DFT results

Within r2SCAN + spin-orbit coupling, C9H12N8 (P-1) is found to have a spin-orbit-induced spin splitting in the valence band of 0.00 meV, a valence-band spin-splitting strength α_v of 0.00 eV Å, a conduction-band spin splitting of 0.00 meV and a CB spin-splitting coefficient α of 0.00 eV Å.
Within r2SCAN + spin-orbit coupling, C10H11NOS (P-1, triclinic) is found to have a spin-orbit-induced spin splitting in the valence band of 0.00 meV, a valence-band spin-splitting strength α_v of 0.00 eV Å, a conduction-band spin splitting of 0.00 meV and a CB spin-splitting coefficient α of 0.00 eV Å.
Within r2SCAN + spin-orbit coupling, the yttrium copper selenide YCuSe2 (P-421m, tetragonal) is found to have a spin-orbit-induced spin splitting in the valence band of 0.00 meV and a conduction-band spin splitting of 0.00 meV.
C17H15BrN2O3 (P-1) was studied in r2SCAN + spin-orbit coupling, where its spin-orbit-induced spin splitting in the valence band equals 0.00 meV, its valence-band spin-splitting strength α_v equals 0.00 eV Å, its conduction-band spin splitting equals 0.00 meV and its CB spin-splitting coefficient α equals 0.00 eV Å.
the strontium gallium oxide Sr3Ga4O9 (P-1, triclinic) was studied in r2SCAN + spin-orbit coupling, where its spin-orbit-induced spin splitting in the valence band equals 0.00 meV, its valence-band spin-splitting strength α_v equals 0.00 eV Å, its conduction-band spin splitting equals 0.00 meV and its CB spin-splitting coefficient α equals 0.00 eV Å.
Within r2SCAN + spin-orbit coupling, the rubidium tin hydride Rb2SnH4 (P21/m, monoclinic) is found to have a spin-orbit-induced spin splitting in the valence band of 0.00 meV, a valence-band spin-splitting strength α_v of 0.00 eV Å, a conduction-band spin splitting of 0.00 meV and a CB spin-splitting coefficient α of 0.00 eV Å.
Within r2SCAN + spin-orbit coupling, C10H8O4N6 (P-1, triclinic) is found to have a spin-orbit-induced spin splitting in the valence band of 0.00 meV, a valence-band spin-splitting strength α_v of 0.00 eV Å, a conduction-band spin splitting of 0.00 meV and a CB spin-splitting coefficient α of 0.00 eV Å.
Within r2SCAN + spin-orbit coupling, the sodium lithium magnesium oxide NaLiMgO2 (P3m1, trigonal) is found to have a spin-orbit-induced spin splitting in the valence band of 0.00 meV and a conduction-band spin splitting of 0.00 meV.